Simulation summary

compound & symmetry & case & theory & remark & result \\
\hline
omega-Nb & P6/mmm & +3% uniaxial strain along [1-100] & HSE & - & min. optical phonon freq. at Γ (imag. as negative) -160.7 cm-1 \\
Cd3ZnO4 & P-43m & -1% biaxial strain in the (110) plane & r²SCAN & without LO-TO splitting & highest phonon wavenumber at q = 0 (without LO–TO splitting) 512 cm-1 \\
ZrTiSe4 & P2/m & - & HSE06+D3(BJ) & - & min. optical phonon freq. at Γ (imag. as negative) 40.51 cm-1 \\
cubic perovskite barium metasilicate & Pm-3m & - & mBJ & - & m_e* 0.28 mₑ \\